When an O vacancy (charge 0) in low-density a-InGaZnO4 model with ρ = 4.75 g·cm⁻³ is calculated with r2SCAN (remark: not checked against measurements; a learned potential made the glass; with the core hole its sign may differ; some sites aren't minima in HSE06; some sites include a lasting rearrangement of the glass), the initial-state O 1s binding-energy shift (averaged over the O within 4 Å of the defect, relative to the same atoms without it, mean over 32 sites) is -0.03 eV, the initial-state O 1s binding-energy shift (averaged over the O within 4 Å of the defect, relative to the same atoms without it, lowest of 32 sites) is -0.38 eV, the initial-state O 1s binding-energy shift (averaged over the O within 4 Å of the defect, relative to the same atoms without it, highest of 32 sites) is 0.13 eV and the scatter (1σ) of the initial-state O 1s binding-energy shift (among 32 sites, each averaged over the O within 4 Å of the defect, relative to the same atoms without it) is 0.12 eV.